Computed values

Crystal, Symmetry, Functional, Direct absorption onset at α = 1 μm⁻¹ [eV], Theoretical onset energy in excess of the band gap E_g [eV], Direct absorption onset at α = 10 μm⁻¹ [eV], Absorption coefficient at 589 nm from direct transitions [per μm], Theoretical maximum power conversion efficiency of a 0.5 μm thick solar cell from direct absorption [%]
CdVO3Cl, Pnma, r2SCAN shifted to the HSE06 gap, 4.25, 0.21, 4.37, 0.00, 0.0